Calculated properties

| Crystal | Space group | Case | Theory | Density of states N(E) averaged over approximately E_F ± 0.2 eV [states/eV per atom] | Spin polarization around the Fermi energy [%] | Maximum site-projected spin moment [Bohr magnetons] | Strain energy per atom [meV per atom] | Uniaxial stress σ (positive in tension) [GPa] |
|---|---|---|---|---|---|---|---|---|
| tetragonal Ti2Fe2Ir2SnAl | P-4m2 | -2% uniaxial deformation along [110] | HSE06 | 0.112 | 91.60 | 1.074 | 5.271 | -6.150 |